## a-InGaZnO4 model prepared by cooling at 3 K/ps, O atom (bonded to 2 Ga and 1 Zn; 3.17 Å from the defect) at interstitial H (charge -1; as H on metal; nearest metals Zn at 1.6 Å, Zn at 1.8 Å, Ga at 2.8 Å, Ga at 3.0 Å and In at 3.1 Å)
LAK on r2SCAN geometries results
remark: such values missed their lab check; a learned potential made the glass; usually not the lowest form at this charge
C_Q (e²qQ/h) of ¹⁷O: -4.77 MHz